compound, space group, system, functional, remark, result
Sr2GeMnO6, "P-3m1, no. 164", -, r²SCAN+rVV10, not the ground state, magnetization M 0.3 Bohr magnetons per atom
Pt3Cu, "Pmmm, no. 47", at 2.5 GPa, DFT-PBE, -, a-axis length 2.756 Å; lattice constant b 3.897 Å; lattice constant c 5.468 Å; calculated density 18.34 g/cm3; avg. NN distance rNN 2.701 Å; minimum first-shell coordination distance d_min of Cu 2.734 Å
Sr2CoAl3O8, "P21, no. 4", -, PBE+U, -, E_f -3.0 eV atom⁻¹
MnAsTe3, "C2/m, no. 12", -, vdW-DF-C09, -, density of states within about 0.2 eV of the Fermi energy 0.490 states/eV per atom; maximum local spin moment 2.710 Bohr magnetons